SiBr2I2 adsorbed on Si-terminated ZrSi2(021) (axes c < a < b); RPBE//rev-vdW-DF2 (remark: the same calculation in rev-vdW-DF2 missed its lab check; some starts fell apart, so it may be short-lived); E_ad (negative = bound) 0.13 eV; formation energy with HBr(g), SiH4(g), HI(g) and H2(g) as reference species -2.34 eV
bare Ir(111) surface, ordered monolayer of the phosphonic acid C7H9O3P (R-PO(OH)2 → RPO3H* + ½ H2, R = benzyl); rev-vdW-DF2 (remark: this kind of calculation missed its lab check); energetically most favorable coverage on a per-molecule basis (out of 3.93, 4.49 and 5.24) 3.93 molecules/nm²
alpha-quartz SiO2 (P3221), vacancy of O next to a vacancy of O, net spin 1 μB at charge +3 and 0 μB at charge +2, in a metastable form at charge +2; HSE06 (remark: one charge is never the lowest (negative U); an unsure charge correction); configuration coordinate displacement ΔQ for the +3/+2 transition 10.91 amu^½ Å; peak atomic displacement for the +3/+2 charge-state pair 1.75 angstrom
clean monoclinic ZrO2(001) surface, O atom (in C2H5O; bonded to C, and to Zr of the surface; accepting an H bond from O) of reacted EtOH (split into C2H5O (on Zr) and H (on O)), coverage = 0.93/nm2; r2SCAN on r2SCAN+rVV10 geometries (remark: the surface is metastable, as it has a lower form; other products may be lower); net Bader charge of the oxygen atom in the ground state -1.25 e; Bader atomic charge q(O) in the core-hole final state, hole charge counted -0.73 e; screening electrons gained by the adsorbate with the core hole (Bader count, which overstates charge transfer) 0.29
O-vacancy complex with 2 N in place of 2 neighboring O, near the interface between amorphous Al2O3 and the amorphous InGaZnO4 beneath it, within non-crystalline InGaZnO4, 2.4 Å from interface no. 1; HSE06 (remark: one site in one model; a nearby site is lower; a lower state of another sort isn't counted; a lower structure may be missing; involves a charge at which two N have bonded as N2 or its anion; the defect moves or rebonds away from this site; includes a wider rearrangement of the stack; not checked against measurements); passivation energy relative to N2 and O2 molecular reservoirs (negative = exothermic), E_F at midgap of amorphous InGaZnO4 3.36 eV
AlN, Ge-N pair (Ge_Al–N_i), charge +1, spin 1/2, about Cs symmetry, nucleus: Al with 4 N at 1.84 to 1.88 Å, 2.54 Å from the atom with the most spin, mean of 2 alike; PBEsol on HSE06 geometries; ²⁷Al quadrupolar coupling constant 10.0 MHz; Voronoi spin population of the atom 0.027 electrons
ferroelectric Pca2_1 Hf0.5Zr0.5O2(001) film sandwiched between Mo(110) electrodes under short-circuit conditions, 8 cation planes thick, ordered alloy, bcc Mo strained to fit the film, single domain, polarization counted from cubic fluorite, with Sn in place of all the outermost cations at its top interface, polarized toward the top interface; r2SCAN+rVV10 (remark: the same calculation in HSE06 missed its lab check; an interface reacted); electron injection barrier at the electrode from which the polarization points away 1.62 eV; electron injection barrier at the electrode to which the polarization points 1.68 eV; depth of the valence-band maximum below the electrode Fermi level (P away from the interface) 3.01 eV; φ_Bp at the interface where P points from the film into the electrode 2.95 eV
amorphous oxide of In and Zn in the atomic ratio 1:2, Zn atom (bonded to 4 O; 2.81 Å from the defect) at an O vacancy holding two H (charge +2; as one H on metal and a hydroxyl; the missing O was bonded to 2 In and 1 Zn; nearest metals Zn at 1.9 Å, In at 2.0 Å, In at 2.0 Å, In at 3.2 Å and Zn at 3.9 Å); LAK on r2SCAN geometries (remark: such values missed their lab check; a learned potential made the glass); ⁶⁷Zn quadrupolar coupling constant C_Q 24.9 MHz
amorphous oxide of Ga and Zn in the atomic ratio 1:5, Zn atom (bonded to 4 O at 1.89 to 2.08 Å), no defects, quench #6; LAK on r2SCAN geometries (remark: such values missed their lab check; a learned potential made the glass); ⁶⁷Zn quadrupolar coupling constant C_Q -26.8 MHz
SiHCl3* dissociation to SiHCl2* + Cl* on the (112) face of Si-terminated tetragonal WSi2 carrying 4.8 CH3 per nm², surface cell area 1.24 nm²; RPBE//rev-vdW-DF2 (remark: not checked against measurements; the surface itself rearranges; the layer rearranges into a higher form than its reference, and a lower one may exist); reaction energy E_rxn, non-interacting separate adsorbates 1.73 eV
monoclinic HfO2(-111) hydroxylated to 2.3 bridged and 2.3 terminal OH groups/nm², surface Hf atom (bonded to 6 O, and to N of the adsorbate; 1.5 Å below the adsorbate-free surface's top heavy atom; one of 2 alike) beside intact adsorbed Mo(NtBu)2(NMe2)2, coverage = 0.57/nm2; HSE06 ΔSCF on r2SCAN+rVV10 geometries (remark: its lab check passed, but had no case like this; less sure for a transition metal in a compound); Hf 4f7/2 binding energy shift relative to the substrate peak -0.06 eV
hydroxylated rutile SnO2(110) with 4.7 terminal and 4.7 bridging OH groups per nm², reaction OH* + H2O2 → OOH* + H2O (surface group's replacement), 1.29 nm² surface cell; r2SCAN+rVV10 (remark: sensitive to the slab's thickness); ΔE_ZPE of the intrinsic activation barrier (adsorbed state → TS) -0.10 eV; zero-point vibrational contribution to the energy of the activated complex, relative to the separated reactants -0.02 eV; zero-point energy correction to the adsorption energy before reaction 0.08 eV; ZPE contribution to the overall reaction energy, with reactants and products both at infinite separation -0.06 eV